Simulation summary

Task: estimate the DFT (PBE) result for TiCu4 in I4/m.
Answer: crystallographic density D_x 7.86 g cm⁻³, energy above the convex hull of competing phases 6 meV per atom, atomization energy per atom 3.96 eV atom⁻¹ and density of states at the Fermi level 0.46 per eV per atom

As measured, TeO3 (R-3c) has a density of 5.08 g/cm³ (288 to 298 K).
Task: estimate the DFT (PBE) result for tellurium trioxide in Fd-3m, cubic.
Answer: crystallographic density D_x 4.45 g cm⁻³, energy above the convex hull of competing phases 22 meV per atom and atomization energy per atom 3.70 eV atom⁻¹

Q: What does DFT (PBE) give for Gd4ZnAl in I422, tetragonal?
A: The crystallographic density D_x is 7.14 g cm⁻³, the energy above the convex hull of competing phases is 60 meV per atom, the atomization energy per atom is 3.42 eV atom⁻¹ and the density of states at the Fermi level is 1.38 per eV per atom.

Q: What does r2SCAN+U give for Li5Fe3O8 in P1?
A: The crystallographic density D_x is 3.95 g cm⁻³ and the energy above the convex hull of competing phases is 17 meV per atom.

Q: What does r2SCAN+U give for Mn2RhGeO6 in R3?
A: The crystallographic density D_x is 5.99 g cm⁻³, the energy above the convex hull of competing phases is 44 meV per atom and the density of states at the Fermi level is 0.28 per eV per atom.

Task: estimate the r2SCAN+U result for NiCr2TcO6 in R3, rhombohedral.
Answer: crystallographic density D_x 5.87 g cm⁻³ and energy above the convex hull of competing phases 23 meV per atom

Task: estimate the r2SCAN+U result for Co4Cr16O39 in Pmm2, orthorhombic.
Answer: crystallographic density D_x 4.99 g cm⁻³ and energy above the convex hull of competing phases 63 meV per atom

Q: What does r2SCAN+rVV10 give for Rb3Cu2Cl7 in Ccce?
A: The crystallographic density D_x is 3.39 g cm⁻³, the energy above the convex hull of competing phases is -3 meV per atom and the atomization energy per atom is 3.26 eV atom⁻¹.

Q: What does r2SCAN+rVV10 give for RbAlS2 in Fddd, orthorhombic?
A: The crystallographic density D_x is 2.66 g cm⁻³ and the atomization energy per atom is 4.19 eV atom⁻¹.

Q: What does r2SCAN meta-GGA give for Cu3ScS3 in P-31m?
A: The crystallographic density D_x is 4.87 g cm⁻³ and the atomization energy per atom is 4.44 eV atom⁻¹.

Q: What does r2SCAN meta-GGA give for YCo2 in P6/mmm, hexagonal?
A: The crystallographic density D_x is 6.51 g cm⁻³, the atomization energy per atom is 4.64 eV atom⁻¹ and the density of states at the Fermi level is 0.264 per eV per atom.

Q: What does r2SCAN meta-GGA give for Zr3Ti3B2S4 in P-6m2, hexagonal?
A: The crystallographic density D_x is 5.08 g cm⁻³, the atomization energy per atom is 6.05 eV atom⁻¹ and the density of states at the Fermi level is 0.329 per eV per atom.

Q: What does r2SCANh give for DyCuOSe in P4/nmm?
A: The crystallographic density D_x is 8.20 g cm⁻³ and the energy above the convex hull of competing phases is -14 meV per atom.

Q: What does r2SCAN+U give for TmCrO4 in I4_1/amd, tetragonal?
A: The crystallographic density D_x is 6.24 g cm⁻³ and the energy above the convex hull of competing phases is -9 meV per atom.

In the lab, MnTe (hexagonal, P63/mmc) shows a density of 6 g/cm³ (298 K).
Q: What does r2SCAN+rVV10 give for NaCl-type manganese(II) telluride?
A: The crystallographic density D_x is 6.24 g cm⁻³.

Task: estimate the r2SCAN+U result for FeRe3O12 in I4132.
Answer: crystallographic density D_x 2.54 g cm⁻³ and energy above the convex hull of competing phases 35 meV per atom

Q: What does r2SCAN+rVV10 give for Sr2CdAs2 in Cmc2_1, orthorhombic?
A: The crystallographic density D_x is 5.10 g cm⁻³, the energy above the convex hull of competing phases is -72 meV per atom and the atomization energy per atom is 3.42 eV atom⁻¹.

When CoCl2(H2O)2 (monoclinic, C2/m) is measured, the density is 2.477 g/cm³.
Q: What does r2SCAN meta-GGA give for CoCl2·2H2O in Cmce, orthorhombic?
A: The crystallographic density D_x is 2.65 g cm⁻³, the energy above the convex hull of competing phases is 21 meV per atom and the atomization energy per atom is 3.51 eV atom⁻¹.

Task: estimate the r2SCAN meta-GGA result for MnFeIn2O6 in Pc.
Answer: crystallographic density D_x 6.41 g cm⁻³, energy above the convex hull of competing phases 59 meV per atom and atomization energy per atom 4.78 eV atom⁻¹

Task: estimate the r2SCAN meta-GGA result for NaAg4 in P2_1/m, monoclinic.
Answer: crystallographic density D_x 7.06 g cm⁻³, energy above the convex hull of competing phases 86 meV per atom, atomization energy per atom 2.47 eV atom⁻¹ and density of states at the Fermi level 0.27 per eV per atom

Q: What does r2SCAN meta-GGA give for Li4Ti3O8 in C2, monoclinic?
A: The crystallographic density D_x is 3.57 g cm⁻³, the energy above the convex hull of competing phases is 18 meV per atom and the atomization energy per atom is 5.82 eV atom⁻¹.

Task: estimate the r2SCAN meta-GGA result for HgCd4O5 in I4/m, tetragonal.
Answer: crystallographic density D_x 9.12 g cm⁻³, energy above the convex hull of competing phases 45 meV per atom, atomization energy per atom 2.94 eV atom⁻¹ and density of states at the Fermi level 0.069 per eV per atom

Task: estimate the r2SCAN meta-GGA result for Be2PdS3 in P-4m2, tetragonal.
Answer: crystallographic density D_x 3.85 g cm⁻³, energy above the convex hull of competing phases 12 meV per atom and atomization energy per atom 4.39 eV atom⁻¹

Q: What does r2SCAN meta-GGA give for trilithium hexafluoroaluminate in R3, rhombohedral?
A: The crystallographic density D_x is 2.93 g cm⁻³ and the atomization energy per atom is 4.83 eV atom⁻¹.